Simulation summary

Formula; System; Functional; Remark; Result
missing As atom near the Al₂O₃/In₀.₅Ga₀.₅As(001) interface, As-terminated on the In₀.₅Ga₀.₅As side; 3.8 Å into the In0.5Ga0.5As from interface 1, the upper As-terminated (001) face of In0.5Ga0.5As against Al2O3, at a site bonded to 2 Ga + 2 In, Fermi level at the VBM of In0.5Ga0.5As, against grey As; DFT (r2SCAN); "one site in one model; the defect moves or rebonds away from this site; includes a wider rearrangement of the stack; not converged with the cell's size; not checked against measurements"; formation energy (charge -3) 3.52 eV
CHOH on EtCp-precovered Ru(101̄5) (1.8 EtCp/nm²); A = 1.69 nm²; optB88-vdW//rev-vdW-DF2; the same calculation in rev-vdW-DF2 missed its lab check on clean surfaces; formation energy (against CH4(g), H2O(g) and H2(g)) 0.76 eV
nitrogen substituting for oxygen near the interface of amorphous Al₂O₃ on amorphous InGaZn₄O₇; 0.0 Å into the amorphous Al2O3 from interface 1, at a site bonded to 2 Al + 2 Zn, Fermi level at the VBM of amorphous InGaZn4O7, against N2 molecules and O2 molecules; DFT (r2SCAN); "one site in one model; a lower electronic state wasn't relaxed; includes a wider rearrangement of the stack; not checked against measurements"; formation energy (charge +3) 3.83 eV
Mo(N(CH3)2)3 adsorbed on Si-terminated tetragonal MoSi2(112) precovered with 1.2 N(CH3)2 per nm²; A = 1.65 nm²; rev-vdW-DF2; this method missed its lab check on clean surfaces; "formation energy (against Mo(s), CH4(g), NH3(g) and H2(g)) 2.92 eV; change in adsorption energy from the clean surface (positive if weaker) -0.09 eV"
silicon substituting for hafnium near the interface of amorphous HfO₂ on amorphous In₃GaZn₂O₈; 2.5 Å into the amorphous HfO2 from interface 1, at a site bonded to 8 O, Fermi level at the VBM of amorphous In3GaZn2O8, against Si and hcp Hf; hybrid DFT (HSE06); "one site in one model; not converged with the cell's size; a hybrid's energy for a metal is a doubtful reference; not checked against measurements"; "formation energy (charge +4) 0.67 eV; formation energy (charge +3) 1.05 eV; formation energy (charge 0) 3.38 eV"
Al(CH₃)₂ClI on θ-CuAl₂(101), Al/Cu termination; -; RPBE//rev-vdW-DF2; the same calculation in rev-vdW-DF2 missed its lab check; formation energy (against Al(s), CH4(g), HCl(g), HI(g) and H2(g)) -1.19 eV
F_i defect in amorphous In-Zn oxide, cation ratio In:Zn = 1:1; mean over 3 sites with 1 In + 1 Zn around the defect's anion, Fermi level at the conduction band minimum, against ½F2; hybrid DFT (HSE06); "a learned potential made the glass; not checked against measurements"; formation energy (charge -1) -2.82 eV
AlH3F adsorbed on Al/Ru-terminated RuAl(110); -; r²SCAN+rVV10//rev-vdW-DF2; "the same calculation in rev-vdW-DF2 missed its lab check; the slab's lower magnetic state isn't used"; formation energy (against Al(s), HF(g) and H2(g)) -4.28 eV